{"compound": "trigonal BaRuFeO₆", "space_group": "#149", "method": "PBEsol", "remark": "doubtful", "mean density of states in a window of roughly ±0.2 eV centred on E_F [states/eV per atom]": 0.418, "largest local magnetic moment (spin contribution) [μB]": 1.688}
{"compound": "orthorhombic La₃Bi₂Te", "space_group": "#71", "method": "PBEsol", "mean density of states in a window of roughly ±0.2 eV centred on E_F [states/eV per atom]": 0.383, "G_H [GPa]": 29.23, "aggregate Young's modulus Y (VRH) [GPa]": 74.67, "polycrystalline Poisson's ratio ν (Hill average)": 0.277, "polycrystalline P-wave velocity [km/s]": 3.499, "polycrystalline transverse sound velocity [km/s]": 1.943}
{"compound": "tetragonal Ni₅Li", "space_group": "#123", "method": "MS1", "mean density of states in a window of roughly ±0.2 eV centred on E_F [states/eV per atom]": 0.812, "spin polarisation near the Fermi level [%]": -65.72, "largest local magnetic moment (spin contribution) [μB]": 0.791}
{"compound": "monoclinic TiVS₃Se", "space_group": "#8", "method": "HSE06", "mean density of states in a window of roughly ±0.2 eV centred on E_F [states/eV per atom]": 0.219, "spin polarisation near the Fermi level [%]": 68.41, "largest local magnetic moment (spin contribution) [μB]": 1.395}
{"compound": "tetragonal ScZrZn", "space_group": "#129", "method": "r2SCAN", "mean density of states in a window of roughly ±0.2 eV centred on E_F [states/eV per atom]": 0.892, "direction-averaged Drude plasma frequency [eV]": 3.121, "Drude plasma frequency for light polarized in the basal plane [eV]": 3.466, "intraband plasma frequency ω_p (E ∥ c) [eV]": 2.281, "(ρλ)_avg over directions [10⁻¹⁶ Ω m²]": 15.56, "ab-plane ρ × λ [10⁻¹⁶ Ω m²]": 12.58}
{"compound": "TaB", "space_group": "Cmcm", "system": "+1.5% shear strain between [100] and [010]", "method": "LDA", "mean density of states in a window of roughly ±0.2 eV centred on E_F [states/eV per atom]": 0.216, "mean Fermi velocity ⟨v_F⟩ [10⁵ m/s]": 6.454}
{"compound": "Ba2TaSnO6", "space_group": "P4/mmm", "system": "+1.5% uniaxial strain along [110]", "method": "r2SCAN+SOC", "mean density of states in a window of roughly ±0.2 eV centred on E_F [states/eV per atom]": 0.100, "E_strained − E_unstrained [meV atom⁻¹]": 2.218, "applied uniaxial stress (σ > 0 for tension) [GPa]": 3.266}
{"compound": "hexagonal Cd₂InN", "space_group": "#194", "method": "HSE12s", "mean density of states in a window of roughly ±0.2 eV centred on E_F [states/eV per atom]": 0.342}
{"compound": "orthorhombic Y₂NiZnSi₂", "space_group": "#25", "system": "at a pressure of 2.5 GPa", "method": "HSE06", "mean density of states in a window of roughly ±0.2 eV centred on E_F [states/eV per atom]": 0.406}
{"compound": "beta-tungsten diphosphide", "system": "(100)-plane biaxial strain: -1%", "method": "WC", "mean density of states in a window of roughly ±0.2 eV centred on E_F [states/eV per atom]": 0.186}
{"compound": "rhombohedral Sr₂RuGa", "space_group": "#160", "system": "at a pressure of 3 GPa", "method": "OFR2", "mean density of states in a window of roughly ±0.2 eV centred on E_F [states/eV per atom]": 0.849, "mean Fermi velocity ⟨v_F⟩ [10⁵ m/s]": 3.220}
{"compound": "Sr2CuO3", "space_group": "Immm", "system": "+2% biaxial strain in the (010) plane, other dimensions held", "method": "PBEsol", "mean density of states in a window of roughly ±0.2 eV centred on E_F [states/eV per atom]": 0.121, "E_strained − E_unstrained [meV atom⁻¹]": 8.354, "mean in-plane stress σ_∥ (positive = tensile) [GPa]": 4.474}
{"compound": "α-elemental tin", "system": "(110)-plane biaxial strain: +0.5%", "method": "LDA", "mean density of states in a window of roughly ±0.2 eV centred on E_F [states/eV per atom]": 0.058, "E_strained − E_unstrained [meV atom⁻¹]": 0.451, "mean in-plane stress σ_∥ (positive = tensile) [GPa]": 0.410}
{"compound": "monoclinic Ta₂Ru₂PtCo₃", "space_group": "#12", "method": "OFR2", "mean density of states in a window of roughly ±0.2 eV centred on E_F [states/eV per atom]": 0.896}
{"compound": "tetragonal ordered Ta₁.₅Nb₀.₅Mo", "space_group": "#123", "method": "PBEsol", "mean density of states in a window of roughly ±0.2 eV centred on E_F [states/eV per atom]": 0.931, "G_H [GPa]": 64.82, "aggregate Young's modulus Y (VRH) [GPa]": 177.4, "elastic stiffness coefficient c11 [GPa]": 347.9, "elastic stiffness coefficient c12 [GPa]": 163.7, "elastic stiffness coefficient c13 [GPa]": 167.0}
{"compound": "orthorhombic AgAlIn₂", "space_group": "#38", "method": "r2SCAN", "mean density of states in a window of roughly ±0.2 eV centred on E_F [states/eV per atom]": 0.357, "mean Fermi velocity ⟨v_F⟩ [10⁵ m/s]": 11.21, "direction-averaged Drude plasma frequency [eV]": 8.028, "(ρλ)_avg over directions [10⁻¹⁶ Ω m²]": 9.848}